Computed values

According to HSE06 on r²SCAN geometries, a Ga atom (bonded to 5 O at 1.87 to 1.99 Å) in InGaZnO4 (amorphous) (quenched structure 2, no defects) (remark: such values missed their lab check; a learned potential made the glass) has a ⁷¹Ga quadrupole coupling constant (C_Q) of 10.9 MHz.